At the PBEsol on HSE06 geometries level, Mn on Ga's site next to interstitial H in wurtzite GaN [P63mc] (charge +1, spin 2, about Cs symmetry, nucleus: H with 1 N at 1.01 Å and 1 Mn at 1.94 Å, part of the defect, 1.94 Å from the atom with the most spin) shows an A_iso(¹H) of -3.51 MHz, an axial component b of the ¹H hyperfine tensor (with A∥ = a + 2b) of 12.7 MHz and an integrated spin magnetization in the atom's Voronoi volume of 0.104 electrons.
According to DD-PBE0 on HSE06 geometries, the Li–H complex (Li_Ga–H_i) in monoclinic gallium sesquioxide (charge 0, spin 1/2, on the Ga site with 4 O at a mean 1.84 Å, about C1 symmetry, nucleus: H with 1 O at 0.97 Å, part of the defect, 3.36 Å from the atom with the most spin) has an A_iso(¹H) of -0.28 MHz, an axial component b of the ¹H hyperfine tensor (with A∥ = a + 2b) of 1.72 MHz and an integrated spin magnetization in the atom's Voronoi volume of 0.000 electrons.
At the r²SCAN on HSE06 geometries level, the Ti–H complex (Ti_Hf–H_i) in hafnon (hafnium(IV) silicate) (charge 0, spin 1/2, about C1 symmetry, nucleus: H with 1 O at 0.98 Å, part of the defect, 2.42 Å from the atom with the most spin) shows an A_iso(¹H) of 1.97 MHz, an axial component b of the ¹H hyperfine tensor (with A∥ = a + 2b) of 5.99 MHz and an integrated spin magnetization in the atom's Voronoi volume of 0.009 electrons.